Simulation summary

crystal  case  functional  remark  ground-state q<sub>Bader</sub>(Mo) [e]  Bader atomic charge q(Mo) in the core-hole final state, hole charge counted [e]
half-monolayer (2×1) phase of O in triply coordinated sites on Mo(110)  surface Mo atom (bonded to 2 O and 10 Mo, and to Cl of the adsorbate; 1.1 Å below the adsorbate-free surface's top heavy atom; one of 2 alike) beside intact adsorbed MoCl5, adsorbate coverage of 0.89 per nm²  r2SCAN on r2SCAN+rVV10 geometries  partly dissociated, with a bond stretched by over 18%; at best metastable, as a reacted form is lower  0.68  0.22